Calculated properties

## reaction of WF$_{6}$ with CH$_{3}$CH$_{2}$OH to form W(CH$_{3}$CH$_{2}$O)F$_{5}$ and HF in the gas phase
PBE0-D3(BJ)//ωB97X-D3(BJ) results
remark: the same calculation in ωB97M-V missed its lab check on activation energies
H(TS) − H(separated reactants) at 298 K on the singlet (S = 0) surface: 49.1 kJ mol⁻¹

## amorphous In-Ga-Zn-O (In:Ga:Zn = 4:1:1), In atom (bonded to 6 O; 3.79 Å from the defect) at interstitial H (charge -1; as H on metal; nearest metals Zn at 1.6 Å, In at 1.9 Å, Ga at 2.8 Å, In at 2.9 Å and Ga at 3.0 Å)
r2SCAN results
remark: not checked against measurements; a learned potential made the glass; usually not the lowest form at this charge; includes a lasting rearrangement of the glass; without the cell's charged background, about 0.2 eV higher per unit of positive charge; with the core hole its sign may differ
initial-state ΔBE(In 1s) vs. the In mean in the defect-free film: -0.01 eV
defect-induced initial-state shift in the In 1s binding energy of the same atom: -0.02 eV

## NbSi2 [P6222], O trapped at a vacancy of Nb, O next to 3 Si
PBEsol on rescaled r2SCAN geometries results
remark: not checked against measurements
vacancy trapping energy of interstitial oxygen neglecting zero-point energy (positive when trapping is favorable): 1.62 eV
zero-point-corrected vacancy binding energy E$_{bind}$ of interstitial O (ZPE from r2SCAN, positive when binding is favorable): 1.62 eV

## amorphous HfO2 with 6.7 OH per nm², band of the symmetric Si-C stretch of CH3 bonded to Si (one mode per cell) at the reacting site after the step O-H* + SiMe3(NMe2) → O-SiMe3* + HNMe2, 1.2 nm² cell
r2SCAN+rVV10 results
remark: not checked against measurements; one small patch, and a learned potential made the glass; the product may have lower forms
IR intensity per cell with the field normal to the surface: 0.7 km/mol

## Si(111) slab with Br surface coverage of 1.3 atoms per square nanometre, built from the bare (2×2) surface with adatoms and rest atoms, removal of one surface atom as SiBr2(g), 1.53 nm² cell
rev-vdW-DF2//r2SCAN+rVV10 results
remark: not checked against measurements; an upper bound
minimum removal energy over the sites sampled, any ligands coming from the surface: 4.23 eV

## Ru(CO)$_{4}$(a) → Ru(CO)$_{3}$(a) + CO(a) on Al-terminated RuAl(100) with 1.9 adsorbed CH$_{3}$CH(CH$_{2}$)CH$_{3}$ per nm², 1.07 nm² cell
harmonic transition-state theory on optB88-vdW//rev-vdW-DF2 results
remark: the same calculation in rev-vdW-DF2 missed its lab check on clean surfaces' barriers; an adsorbed state may be short-lived; it may split as it lands; may be too fast, as any rise to the separated fragments isn't counted
log10 of the forward rate coefficient in s⁻¹ at 200 °C: 12.7
log10 of the forward rate coefficient in s⁻¹ at 300 °C: 12.7
log10 of the forward rate coefficient in s⁻¹ at 400 °C: 12.7

## SiH$_{2}$Cl on Si-precovered (11.8 nm⁻²), Si-terminated TaSi$_{2}$(10$\bar{1}$2), 1.53 nm² cell
r2SCAN+rVV10//rev-vdW-DF2 results
remark: the same calculation in rev-vdW-DF2 missed its lab check on clean surfaces
energy of formation from SiH$_{4}$(g), HCl(g) and H$_{2}$(g): -1.85 eV
change in adsorption energy relative to the clean surface (positive = weaker binding): 0.02 eV

## amorphous gallium-zinc oxide (1:5 Ga:Zn), Zn atom (bonded to 4 O; 2.08 Å from the defect) at an O vacancy (charge +2; the missing O was bonded to 4 Zn; nearest metals Zn at 2.1 Å, Zn at 2.6 Å, Zn at 2.7 Å, Zn at 2.8 Å and Zn at 3.4 Å)
LAK on r2SCAN geometries results
remark: such values missed their lab check; a learned potential made the glass
QCC C_Q for Zn-67: 36.6 MHz

## gaseous WOBr3, name: tribromooxotungsten
G0W0@ωB97X-D3(BJ)//ωB97X-D3(BJ) results
remark: not checked against measurements
binding energy of the occupied level numbered 1 from the HOMO, degenerate sets counted once: 8.1 eV
binding energy of the occupied level numbered 2 from the HOMO, degenerate sets counted once: 10.7 eV
binding energy of the occupied level numbered 3 from the HOMO, degenerate sets counted once: 11.1 eV
binding energy of the occupied level numbered 4 from the HOMO, degenerate sets counted once: 11.3 eV
binding energy of the occupied level numbered 5 from the HOMO, degenerate sets counted once: 12.0 eV
binding energy of the occupied level numbered 6 from the HOMO, degenerate sets counted once: 12.1 eV

## HfF$_{4}$(100) with one added HfF$_{4}$ unit, ligand transfer F* + Sn(acac)2 → acac* + SnF(acac), which hands acac to the added Hf atom (originally bonded to 6 F), 1.52 nm² cell
HSE06-D3(BJ)//r2SCAN+rVV10 results
remark: not checked against measurements
binding energy of the reactant on the surface before reaction (negative if bound): -1.64 eV
E$_{rxn}$, isolated reactants to isolated products: -1.14 eV
energy change from the separated reactants to the products as adsorbed, desorption not included: -2.54 eV
energy change on desorption of the gaseous product: 1.40 eV
ΔE$_{rxn}$ (separated reactants → separated products, lowest-energy surface configuration found): -1.35 eV

## amorphous In$_{2}$O$_{3}$, O atom (bonded to 4 In; 3.12 Å from the defect) at an O vacancy holding two H (charge 0; as two H on metals; the missing O was bonded to 4 In; nearest metals In at 2.1 Å, In at 2.2 Å, In at 2.4 Å, In at 2.9 Å and In at 3.9 Å)
r2SCAN results
remark: such values missed their lab check; a learned potential made the glass
¹⁷O quadrupolar coupling constant C_Q: 3.74 MHz
asymmetry η$_{Q}$ of the quadrupole coupling tensor: 0.65

## [Ag(C$_{3}$H$_{4}$N$_{2}$)(OH)](aq) + C$_{3}$H$_{3}$N$_{2}$⁻(aq) ⇌ [Ag(C$_{3}$H$_{3}$N$_{2}$)$_{2}$]⁻(aq) + H$_{2}$O, ligand, in any protonation state: pyrazole
ωB97M-V/SMD//B3LYP-D4 with 12 explicit outer waters results
remark: this method missed its lab check; the method's mean absolute error on like measurements is 2.5 log units
log10 of the complex formation constant at 25 °C: 6.3
standard molar Gibbs energy of reaction at 25 °C: -36.1 kJ mol⁻¹